We ran r2SCAN+rVV10 on Li2TeCl6 (space group P-31m) and found that its atomic volume is 23.0 A^3/atom.
When tetragonal Al6MoZr(1 0 1) (space group P4/mmm, No. 123) is calculated with DFT (r2SCAN), the surface energy per unit area is 1.62 J/m2.